Computed values

We ran binary-encounter-Bethe (BEB) theory on Hartree-Fock orbitals with an ωB97M-V threshold on gaseous WO2(NEt2)2 (name: bis(diethylamido)dioxotungsten) (remark: not checked against measurements) and found that its total electron-impact ionization cross section at 70 eV is 30.4 Å², its total electron-impact ionization cross section at 100 eV is 30.3 Å², its total electron-impact ionization cross section at 200 eV is 24.7 Å², its total electron-impact ionization cross section at 500 eV is 14.8 Å² and its total electron-impact ionization cross section at 1000 eV is 9.07 Å².
We ran binary-encounter-Bethe (BEB) theory on Hartree-Fock orbitals with an ωB97M-V threshold on gaseous Te(NH2)(NHtBu) (name: amido(tert-butylamido)tellurium) (remark: not checked against measurements) and found that its total electron-impact ionization cross section at 70 eV is 20.0 Å², its total electron-impact ionization cross section at 100 eV is 19.3 Å², its total electron-impact ionization cross section at 200 eV is 15.1 Å², its total electron-impact ionization cross section at 500 eV is 8.77 Å² and its total electron-impact ionization cross section at 1000 eV is 5.29 Å².
We ran binary-encounter-Bethe (BEB) theory on G0W0 levels//ωB97X-D3(BJ) on gaseous ZrCpCl3 (name: trichloro(cyclopentadienyl)zirconium) (remark: not checked against measurements) and found that its total electron-impact ionization cross section at 70 eV is 25.9 Å², its total electron-impact ionization cross section at 100 eV is 25.0 Å², its total electron-impact ionization cross section at 200 eV is 19.4 Å², its total electron-impact ionization cross section at 500 eV is 11.2 Å² and its total electron-impact ionization cross section at 1000 eV is 6.77 Å².
When gaseous P(NH2)3 (name: triaminophosphine) is calculated with binary-encounter-Bethe (BEB) theory on G0W0 levels//ωB97X-D3(BJ) (remark: not checked against measurements), the total electron-impact ionization cross section at 70 eV is 12.2 Å², the total electron-impact ionization cross section at 100 eV is 11.9 Å², the total electron-impact ionization cross section at 200 eV is 9.39 Å², the total electron-impact ionization cross section at 500 eV is 5.49 Å² and the total electron-impact ionization cross section at 1000 eV is 3.32 Å².